First-principles data

tetragonal GaAgS₂ [P4̄m2, tetragonal] by GGA-PBEsol → energy relative to the I-42d order 28.15 meV/atom
AgGaTe2 [Ama2] by PET-OMat-S (machine-learned potential) → energy relative to the I-42d order 42.98 meV/atom
orthorhombic ZnSiP₂ [Pmm2, orthorhombic] by PET-MAD-S 1.6 (machine-learned potential) → energy relative to the I-42d order 41.06 meV/atom
orthorhombic GaCuS₂ [Pmm2, orthorhombic] by LAK (remark: doubtful: it includes the strain energy of another functional's geometry) → energy relative to the I-42d order 11.77 meV/atom